Simulation summary

| crystal | symmetry | system | method | remark | result |
|---|---|---|---|---|---|
| Sn3AuSb(0 1 0) surface | P21/c, monoclinic | 6.7 Å thick | HSE | - | electronic density of states near the Fermi level (within about 0.2 eV) 0.277 states/eV per atom |
| TiIn2 | Cmmm | (100) surface, 6.3 Å film | r²SCAN | - | electronic density of states near the Fermi level (within about 0.2 eV) 0.801 states/eV per atom |
| InPd7Ge2(1 0 0) surface | I4/mmm, tetragonal | 8.0 Å thick | mBEEF | doubtful | electronic density of states near the Fermi level (within about 0.2 eV) 0.309 states/eV per atom |
| TaHf2Se4Te2 | C2/m, monoclinic | - | rVV10 | - | electronic density of states near the Fermi level (within about 0.2 eV) 0.404 states/eV per atom; VRH shear modulus G 20.13 GPa; Young's modulus E in the Hill approximation 49.62 GPa; Poisson's ratio νH in the Hill approximation 0.233 |